Simulation summary

With r²SCAN+rVV10, we obtain for Sc₂RuCu (space group P4/mmm, tetragonal) a bulk modulus of 119 GPa.
Calculations on Bi12GaO20 (space group I23) with r²SCAN+rVV10 yield a bulk modulus of 70 GPa.
With r2SCAN meta-GGA, we obtain for AgTaP₂O₆(P₂O₇) (space group P2₁2₁2₁, orthorhombic) a bulk modulus of 36 GPa.
Calculations on Th2Ir6B (space group Fm-3m) with r2SCAN meta-GGA yield a bulk modulus of 236 GPa.
With r²SCAN+rVV10, we obtain for LaPb₂Bi₂ (space group Cmcm, orthorhombic) a bulk modulus of 50 GPa.
Calculations on Y₂NiS (space group Cmcm, orthorhombic) with r2SCAN meta-GGA yield a bulk modulus of 87 GPa.
With r2SCAN meta-GGA, we obtain for Gd₃In₅O₁₂ (space group Ia3̄d, cubic) a bulk modulus of 141 GPa.
Calculations on YZr₂Ga (space group Cmcm, orthorhombic) with r²SCAN+rVV10 yield a bulk modulus of 76 GPa.
With r²SCAN+rVV10, we obtain for ThSi2-type YSi₂ (space group I4₁/amd, tetragonal) a bulk modulus of 94 GPa.
Calculations on MgNiAl₄ (space group Pmma, orthorhombic) with r2SCAN meta-GGA yield a bulk modulus of 93 GPa.
Calculations on SrFe₂O₆ (space group P3̄1m, trigonal) with r2SCAN meta-GGA yield a bulk modulus of 115 GPa.
Calculations on AgSbSe (space group Pnma) with r²SCAN+rVV10 yield a bulk modulus of 47 GPa.
With r2SCAN meta-GGA, we obtain for NaCu₂O₂ (space group Pnma, orthorhombic) a bulk modulus of 74 GPa.
With r2SCAN meta-GGA, we obtain for Ca₂Sn₃O₈ (space group C2/m, monoclinic) a bulk modulus of 122 GPa.
Calculations on Zr₄CuO₂ (space group R3̄m, rhombohedral) with r2SCAN meta-GGA yield a bulk modulus of 162 GPa.
Calculations on SmTe3 (space group Cmcm) with r²SCAN+D4 yield a bulk modulus of 43 GPa.
With r2SCAN meta-GGA, we obtain for Ru2Ge (space group Pnma) a bulk modulus of 255 GPa.
In experiments on AlB2 (P6/mmm), the bulk modulus is 170 GPa. With r²SCAN+rVV10, we obtain for AlB₂ (space group P6/mmm, hexagonal) a bulk modulus of 195 GPa.
With r²SCAN+rVV10, we obtain for V₂Te₂O₉ (space group Fdd2, orthorhombic) a bulk modulus of 47 GPa.
With r2SCAN meta-GGA, we obtain for Hf₄CN (space group I4₁md, tetragonal) a bulk modulus of 194 GPa.
With r²SCAN+rVV10, we obtain for SrNi₂Ge (space group P6₃/mmc, hexagonal) a bulk modulus of 83 GPa.
Calculations on NaAg3TiTe4 (space group P-43m) with r²SCAN+rVV10 yield a bulk modulus of 32 GPa.
With r2SCAN meta-GGA, we obtain for Ba₈FeNb₇O₂₈ (space group Cm, monoclinic) a bulk modulus of 48 GPa.
With r2SCAN meta-GGA, we obtain for scheelite-type SrZnF₄ a bulk modulus of 66 GPa.